DFT results

Within PBEsol, Li2CoNiO4 (P-3m1) is found to have a net magnetic moment μ of 0.13 μ_B/atom. CFe4PbTi2 (R-3m, no. 166) was studied in PBE, where its net magnetic moment μ equals 0.40 μ_B/atom. CoMn2O6Sr (C2/m, no. 12) was studied in r2SCAN, where its net magnetic moment μ equals 0.70 μ_B/atom. Within PBE, CuO6V2 (P-1, no. 2) is found to have a net magnetic moment μ of 0.11 μ_B/atom. VSn2S6 (P-3m1) (-3% uniaxial strain along [11-20], other dimensions held) was studied in LDA, where its net magnetic moment μ equals 0.11 μ_B/atom. Within PBEsol, C2In2Mn3Ru3 (P4mm, no. 99) ([001]–[110] shear strain: +3.6%) is found to have a net magnetic moment μ of 0.70 μ_B/atom. Within r2SCAN, ScLuTi2O6 (P-3m1) is found to have a net magnetic moment μ of 0.06 μ_B/atom. CoRh (R-3m, no. 166) (+2% uniaxial strain parallel to [1-100]) was studied in TPSS, where its net magnetic moment μ equals 1.17 μ_B/atom. YFe4Co2Sn6 (Immm) was studied in PBE, where its net magnetic moment μ equals 0.00 μ_B/atom. Within PBE, AlCo (Pmm2, no. 25) (relaxed from Pm) is found to have a net magnetic moment μ of 0.41 μ_B/atom. Cs3Cu2F9Fe (P4/mmm, no. 123) was studied in r2SCAN, where its net magnetic moment μ equals 0.40 μ_B/atom. Within PBE+D3(BJ), PtSe4V (P2/m, no. 10) (external pressure of 1 GPa) is found to have a net magnetic moment μ of 0.21 μ_B/atom.